orthorhombic VW$_2$Ge$_2$Si$_4$(010) surface (Fmmm), thickness t = 4.0 Å; PBE; work function φ 4.5 eV
GaS, ultrathin sheet; HSE06; VBM depth below vacuum 6.7 eV
trigonal CsKNa$_8$Ba$_2$ (P3m1); PET-MAD-S 1.6 (machine-learned potential); volume per atom 50 Å3/atom
γ-InSe (R3m), sheet, 1 layer; LDA; VBM depth below vacuum 6.0 eV
B2 AlRu(110) surface (Pm$\bar{3}$m), thickness t = 10.5 Å; PBE; density of states N(E) averaged over approximately E$_F$ ± 0.2 eV 0.934 states/eV per atom
cubic Y$_3$Th (Pm$\bar{3}$m); LDA (remark: doubtful: it includes the strain energy of another functional's geometry); ΔE$_{mix}$ vs. Fm$\bar{3}$m Th and Fm$\bar{3}$m Y 24.25 meV/atom
tetragonal AuPS$_4$(100) surface (I$\bar{4}$), thickness t = 9.8 Å; HSEsol; calculated smallest direct gap 1.661 eV
cubic KRbMn$_2$F$_6$ (Fm$\bar{3}$m); PBEsol (remark: not the ground state); largest atomic spin magnetic moment 4.462 μB; Voigt–Reuss–Hill shear modulus 31.97 GPa; Young's modulus (Voigt–Reuss–Hill average) 84.02 GPa; highest Γ-point phonon frequency of the simulation cell 502.5 cm^-1; RbMnF$_3$–KMnF$_3$ mixing energy (Pm$\bar{3}$m endmembers as reference) 0.731 meV/atom; Voigt-Reuss-Hill Poisson ratio ν$_{VRH}$ 0.314
hexagonal Laves phase NbFe$_2$(10$\bar{1}$0) surface, thickness t = 4.1 Å; SevenNet-l3i5 (machine-learned potential); surface energy per unit area 2.0 J/m^2
hexagonal RuBr$_3$ (P6$_3$/mcm), I incorporated on the Br sublattice ($\mathrm{I_{Br}}$), 1 out of 18; PBE+D3(BJ); lattice parameter along the a axis 6.450 Å; c lattice constant 5.849 Å; average distance from the impurity site to the 2 nearest atoms 2.637 Å; relative change in volume per atom 1.271 %
α-PbO (P4/nmm), sheet, 4 layers; rev-vdW-DF2; E$_{vac}$ − E$_{CBM}$ 2.8 eV
Hf2ZrC3 (P-3m1), (10-10) surface, 11.4 Å film; PBE; surface energy per unit area 3.8 J/m^2
Cd2SSe (P3m1), neutral Se vacancy (site 3 of 3), 36-atom cell; HSE06@PBE; calculated largest energy gap near the Fermi level 1.722 eV; calculated HOMO-LUMO gap 1.722 eV
hexagonal NiAg (P$\bar{6}$m2); r2SCAN; lattice parameter along the a axis 2.703 Å; c lattice constant 4.407 Å; density ρ 9.915 g/cm^3; mean nearest-neighbor separation 2.700 Å; closest atom–atom distance 2.700 Å
orthorhombic CoNiB(010) surface (Ima2), thickness t = 7.5 Å; PBE; density of states N(E) averaged over approximately E$_F$ ± 0.2 eV 0.977 states/eV per atom; spin polarisation of the electronic states near the Fermi level -31.48 %; largest atomic spin magnetic moment 1.398 μB
Hf2ZrAl (Pmm2); WC (remark: doubtful: it includes the strain energy of another functional's geometry); formation energy per atom -0.2 eV/atom
tetragonal Ni$_2$ZnGa(110) surface (P4/mmm), thickness t = 8.1 Å; PBE; work function φ 4.8 eV
triclinic Mg$_3$ZnSi$_4$N$_8$ (P1); HSE06@PBE; calculated electronic band gap 5.2 eV
trigonal In$_2$GaAs$_2$Sb(11$\bar{2}$0) surface (P3m1), thickness t = 6.5 Å; PET-OMAD-S (machine-learned potential); surface energy per unit area 0.4 J/m^2
trigonal InGaN$_2$(11$\bar{2}$0) surface (P3m1), thickness t = 8.4 Å; PBE+D4; VBM depth below vacuum 5.4 eV
monoclinic BaHg$_2$Si$_2$Se$_7$ (Pc), neutral native Ba interstitial ($\mathrm{Ba_{i}}$), 24-atom supercell; PBE+D3; calculated largest energy gap near the Fermi level 0.824 eV; calculated HOMO-LUMO gap 0.824 eV
orthorhombic BC$_2$N(110) surface (P222$_1$), thickness t = 7.7 Å; MS2 (remark: doubtful: it includes the strain energy of another functional's geometry); surface energy per unit area 3.3 J/m^2
BiSbSeTe2 (R3m); HSE06@PBE (remark: doubtful: the gap is so narrow that the bands may be crossed or inverted); calculated electronic band gap 0.0 eV
rhombohedral TaNb$_2$N$_3$ (R32); r2SCAN; TaN–NbN mixing energy (P$\bar{6}$m2 endmembers as reference) -2.770 meV/atom